DFT results

tetragonal HfMgSc₆ in P4/mmm, tetragonal
functional: r2SCAN
N(EF) with SOC: 1.02 per eV per atom
cohesive energy including spin-orbit coupling: 3.91 eV atom⁻¹

CrPt12In3 in P4/mmm
functional: r2SCAN
N(EF) with SOC: 0.75 per eV per atom